Computed values

## zirconium vanadium carbide Zr₅VC₆ (C2/m, No. 12), (001) in-plane biaxial strain of -2.25%, no out-of-plane cell relaxation
PBEsol results
theoretical bandgap energy: 0.0 eV

## NiRhF6 (P-3)
LDA results
theoretical bandgap energy: 0.0 eV